When molybdenum antisite on the silicon site paired with silicon interstitial in MoSi2 in #139 (lowest-energy configuration found) is calculated with RPBE + dilute-defect thermodynamics with r2SCAN vibrations (remark: not checked against measurements; may not be converged with the cell's size), the base-10 logarithm of the equilibrium number of defects per lattice site at 400 °C in the stoichiometric compound is -56.2, the log10 of the equilibrium defect site fraction (per lattice site) at 400 °C, 0.2 at.% Mo excess is -36.7 and the log10 of the equilibrium defect site fraction (per lattice site) at 400 °C, 0.2 at.% Si excess is -68.8.